Calculated properties

InPt₅P (P4/mmm) / r²SCAN / number of 5d electrons per platinum atom in filled states: 9.0 / E_F-referenced center of mass of the occupied Pt 5d partial DOS: -3.65 eV / number of 5s electrons per indium atom in filled states: 1.1 / E_F-referenced center of mass of the occupied In 5s partial DOS: -7.01 eV / number of 5p electrons per indium atom in filled states: 2.1 / E_F-referenced center of mass of the occupied In 5p partial DOS: -4.92 eV
Ga₄Cu₆Sc (P-6m2) / r²SCAN / number of 4p electrons per gallium atom in filled states: 2.7 / E_F-referenced center of mass of the occupied Ga 4p partial DOS: -3.48 eV